Computed values

compound	symmetry	system	method	remark	result
Zn$_2$MgS$_3$	No. 44	lattice fixed to that of MgZn$_2$Se$_3$	HISS	-	theoretical smallest direct gap 3.511 eV
PdRb$_2$AsP	No. 11	biaxially strained by +1.2% in the (001) plane	GGA-PBEsol	-	volume 29.3 Å³/atom
PtNbHfS$_6$	No. 156	-	rVV10	-	lowest optical phonon at the zone centre (negative if imaginary) 23.43 cm⁻¹
PtLaP	No. 109	-	PET-MAD-S 1.6 (machine-learned potential)	-	bulk modulus 98 GPa
SiGe$_7$	No. 115	-	Tersoff (force field)	without LO-TO splitting	highest zone-center phonon 433 cm-1
ScPd2Cu	P4/mmm	-	BEEF-vdW	-	density of states within about 0.2 eV of the Fermi level 0.436 states/eV per atom; mean Fermi velocity 2.404 10⁵ m/s
CaLaPd2As2	C2/m	-	BEEF-vdW	-	density of states within about 0.4 eV of the Fermi level 0.411 states/eV per atom
HgAcO$_6$I	No. 149	biaxially strained by +3% in the (0001) plane	GGA-PBEsol	-	volume 15.9 Å³/atom